orthorhombic SnAl5Pd3Ru3 (Cmm2, #35)
functional: r2SCAN meta-GGA
average volume per atom: 14.3 Å³ per atom

monoclinic SnIn2MgAs4 (C2, #5)
functional: GGA-PBEsol
calculated band gap: 0.00 eV

tetragonal NiFe5Mn2 (P4mm, #99)
functional: HSE06 hybrid DFT
calculated band gap: 0.00 eV

hexagonal MgHf4C2As (P-6m2, #187), ε = +1.6% along [0001], all other strain components zero
functional: GGA-PBEsol
density of states within about 0.2 eV of the Fermi energy: 0.619 states/eV per atom
ΔE vs. the undeformed cell: 2.515 meV atom⁻¹
applied uniaxial stress (σ > 0 for tension): 3.211 GPa